Computed values

Formula & Case & Functional & Remark & Result \\
\hline
splitting of surface-bound Ta(HBr)(NH)Br₃ into surface-bound Ta(NH)Br₃ and HBr on the nitrogen-terminated (101̄1) face of the epsilon phase of TaN & - & RPBE//rev-vdW-DF2 & this method puts whole depositions too far uphill & ΔE_rxn (species adsorbed separately) -0.90 eV \\
gas-phase reactant complex for MoO₂Br₂ + Si(OH)(OSiH₃)₃ → MoO(OSi(OSiH₃)₃)(OH)Br₂ & singlet; second reactant: a molecular model of a lone silanol; surface modeled: silica & PW6B95-D3(BJ)//ωB97X-D3(BJ) & not checked against measurements & enthalpy minus the summed enthalpies of the isolated reactants, all at 298 K -45.0 kJ mol⁻¹ \\